Calculated properties

GLLB-SC run on W2Mo2S3Se5 (P3m1), -1% biaxial strain in the (0001) plane finished: harmonic average of the effective mass of holes over crystal directions = 1.066 mₑ
PBEsol run on cubic lead zirconate (#221) (remark: doubtful) finished: harmonic average of the effective mass of holes over crystal directions = 1.563 mₑ
PBE run on ordered Cd0.5Hg0.25Zn0.25S (#156), ordered P3m1 structure with 30% unlike-atom pairs finished: harmonic average of the effective mass of holes over crystal directions = 0.306 mₑ
PBE run on TiSiO4 (P-3m1), at 8 GPa finished: harmonic average of the effective mass of holes over crystal directions = 1.107 mₑ
r²SCAN run on ordered NaCl0.2Br0.8 (#139) finished: harmonic average of the effective mass of holes over crystal directions = 1.335 mₑ
PBE run on Al2HfO6Pb (#44), biaxially strained by -3% in the (010) plane finished: harmonic average of the effective mass of holes over crystal directions = 1.345 mₑ, mean in-plane normal stress in the tension-positive convention = -9.273 GPa
r²SCAN run on S5SeW3, 2D sheet, uniaxial ε = +2.25% along the shortest lattice translation (remark: doubtful) finished: harmonic average of the effective mass of holes over crystal directions = 1.997 mₑ
PBE run on O6PbSrTi2 (#31) (remark: doubtful) finished: harmonic average of the effective mass of holes over crystal directions = 1.940 mₑ
LDA run on AlInO6Zn3 (#160) finished: harmonic average of the effective mass of holes over crystal directions = 0.721 mₑ
PBEsol run on B6Ba2NiO12 (#148) (remark: doubtful) finished: harmonic average of the effective mass of holes over crystal directions = 6.855 mₑ
PBE run on ordered SnS1.25Se0.75 (#8), biaxially strained by -0.5% in the (001) plane (remark: doubtful) finished: harmonic average of the effective mass of holes over crystal directions = 0.703 mₑ
SCAN run on AlAsAuCl (#160) finished: harmonic average of the effective mass of holes over crystal directions = 0.367 mₑ
r²SCAN run on AlCu3In2O6 (#12) (remark: doubtful) finished: harmonic average of the effective mass of holes over crystal directions = 3.348 mₑ
PBEsol+D3(BJ) run on CdPTe3 (#12), +3.6% biaxial (001) strain at constant perpendicular cell length (remark: doubtful: the gap is so narrow that the bands may be inverted) finished: harmonic average of the effective mass of holes over crystal directions = 0.464 mₑ
MS2 run on ordered AlP0.5Sb0.5 (#156), -0.5% strain applied along the [11-20] axis finished: harmonic average of the effective mass of holes over crystal directions = 0.301 mₑ
PBEsol run on beta-sodium disulfide, biaxially strained by +1% in the (0001) plane (remark: doubtful) finished: harmonic average of the effective mass of holes over crystal directions = 0.908 mₑ
PBE+D4 run on GaP (R-3m), +1% biaxial strain in the (11-20) plane finished: harmonic average of the effective mass of holes over crystal directions = 0.211 mₑ, elastic strain energy = 2.265 meV atom⁻¹, mean in-plane normal stress in the tension-positive convention = 1.767 GPa; vs lab value: unstrained GaP (F-43m): hole mass 0.5 m_e (mean value)
PBEsol run on GeHfO12Si4 (#5), 9 GPa (remark: doubtful) finished: harmonic average of the effective mass of holes over crystal directions = 6.482 mₑ
PBEsol run on MgZnSnO4 (Imma), +2% biaxial strain in the (001) plane (remark: doubtful) finished: harmonic average of the effective mass of holes over crystal directions = 1.540 mₑ
PBE+D3(BJ) run on ordered W0.25Mo0.75S0.5Se1.5 (#8), biaxially strained by -3% in the (100) plane finished: harmonic average of the effective mass of holes over crystal directions = 1.314 mₑ, elastic strain energy = 27.22 meV atom⁻¹, mean in-plane normal stress in the tension-positive convention = -7.957 GPa
PBE+D3(BJ) run on GeO6Si2 (#21) (remark: doubtful) finished: harmonic average of the effective mass of holes over crystal directions = 2.989 mₑ
PBE+D3 run on MgO2Sn (#99) (remark: doubtful) finished: harmonic average of the effective mass of holes over crystal directions = 1.128 mₑ
RPBE run on AgF2Li (#166), -3% strain applied along the [1-100] axis (remark: doubtful) finished: harmonic average of the effective mass of holes over crystal directions = 1.276 mₑ
PBEsol run on ordered LiTa0.5Nb0.5O3 (#146), biaxially strained by -1% in the (0001) plane finished: harmonic average of the effective mass of holes over crystal directions = 1.998 mₑ, elastic strain energy = 1.807 meV atom⁻¹, mean in-plane normal stress in the tension-positive convention = -2.371 GPa